Simulation summary

| Crystal | Space group | Theory | Remark | Energy relative to the P-43m structure [meV/atom] |
|---|---|---|---|---|
| BeS4Zn3 | I-42m | WC | doubtful: it includes the strain energy of another functional's geometry | -5.82 |